Formula & Space group & Case & Method & Remark & top zone-centre optical mode [cm-1] \\
\hline
CoNiZn$_2$ & P4/mmm & - & DFT (r2SCAN) & without LO-TO splitting & 264 \\
ordered MnS$_{0.75}$Se$_{0.25}$ & Cm & on the lattice of Cd4S3Se & DFT (r2SCAN) & without LO-TO splitting & 244 \\